DFT results

Task: estimate the HSE06 result for LaAl7V6O18 (space group R-3).
Answer: HSE06 Young's modulus 275 GPa, shear modulus (HSE06) 109 GPa and K0 192 GPa